Computed values

| Compound | Method | Remark | Electron barrier [eV] | Hole barrier [eV] |
|---|---|---|---|---|
| RuO₂/AlN(0001) metal-semiconductor junction | r2SCAN with HSE06 band edges | this method failed its lab check | 4.64 | 0.97 |